When MoOF4 adsorbed on a full inhibitor layer of (dimethylamino)trimethylsilane (bound by SiMe3(NMe2) + H* → SiC3H9* + C2H7N; 2.8 per nm²) on amorphous SiO₂ with 4.1 OH/nm² (1.45 nm² supercell) is calculated with optB88-vdW//r²SCAN+rVV10 (remark: not checked against measurements; one patch of a glass that a learned potential made; the slab has a lower form), the molecular adsorption energy (negative if bound) is -0.58 eV.
We ran r²SCAN with half a core hole on an O atom (neighbours In at 2.11 Å (which has 5 O), In at 2.25 Å (6 O), In at 2.27 Å (6 O), In at 2.39 Å (6 O)) in amorphous InGaZnO₄ cooled from the melt at 270 K/ps (pristine, quenched model 3, 1 eV broadening, energies calibrated against the measured ZnO peak) (remark: not checked against measurements; a learned potential made the glass) and found that its peak cross-section of the O K-edge absorption (1st of 3 peaks) is 1.23 Mb, its peak cross-section of the O K-edge absorption (2nd of 3 peaks) is 1.15 Mb and its peak cross-section of the O K-edge absorption (3rd of 3 peaks) is 0.40 Mb.
We ran r²SCAN+rVV10 on dicarbonyl(methylcyclopentadienyl)(nitrosyl)molybdenum adsorbed on a full inhibitor layer of bis(dimethylamino)dimethylsilane (bound by SiMe2(NMe2)2 + H* → SiC4H12N* + C2H7N; 1.8 per nm²) on amorphous Al₂O₃ with 7.2 OH/nm² (1.11 nm² supercell) (remark: not checked against measurements; one patch of a glass that a learned potential made; the slab has a lower form) and found that its molecular adsorption energy (negative if bound) is -0.64 eV.
When an O atom (bonded to 2 In and 1 Ga; 3.38 Å from the defect) at interstitial H (charge -1; as a hydroxyl; nearest metals In at 2.7 Å, In at 2.7 Å, Ga at 2.9 Å, In at 3.0 Å and In at 3.0 Å) in amorphous ternary oxide containing indium and gallium in a mole ratio of 1 to 1 is calculated with r2SCAN (remark: not checked against measurements; a learned potential made the glass; metals trap two of the electrons, and in HSE06 such forms are almost never as stable as charge +1; without the cell's charged background, about 0.2 eV higher per unit of positive charge; with the core hole its sign may differ), the initial-state O 1s binding-energy shift (relative to its element's mean in the defect-free film) is -0.07 eV and the initial-state O 1s binding-energy shift (relative to the same atom without the defect) is 0.04 eV.